AsTaBr8 [No. 10], on the lattice of SbTaBr8 | PET-OMat-S+D3(BJ) (machine-learned potential) | lowest zone-center optical phonon frequency (negative if imaginary): -77.52 cm-1
zinc silicon nitride (ZnSiN2) [No. 156], at 9 GPa | MACE-MPA-0 (machine-learned potential) | lowest zone-center optical phonon frequency (negative if imaginary): 158.5 cm-1